DFT results

Crystal & Case & Functional & Remark & Reaction energy (from the separated reactants to the separated products) [eV] \\
\hline
a-HfO$_{2}$ with a surface OH coverage of 6.7 per nm² & reaction [C6H5FN]* + HfCl4 → Cl* + [C6H5FN]HfCl3 at a full inhibitor layer of FC6H4NH2 (bound by FC6H4NH2 + OH* → C6H5NF* + H2O; 3.3 per nm²), less one molecule per cell,, 1.19 nm² cell & HSE06-D3(BJ)//r2SCAN+rVV10 & not checked against measurements; one patch of a glass that a learned potential made & -0.03 \\